Calculated properties

CsSnS3 (P-1) | DFT (r2SCAN) | ΔHf: -0.86 eV atom⁻¹